Calculations on BiY2O2 (I4/mmm) with r2SCAN meta-GGA yield a volume per atom of 20.2 A^3/atom.
Calculations on LuCo2Ge2 (I4/mmm) with DFT (PBE) yield a volume per atom of 15.4 A^3/atom.
With r2SCAN+rVV10, we obtain for NiOBr (Pmmn) a theoretical band-gap energy of 0.00 eV.
With r2SCAN+U, we obtain for VCs2F6 (Cmcm) a volumetric mass density of 4.35 g/cm3 and a formation energy with respect to competing phases of -38 meV/atom.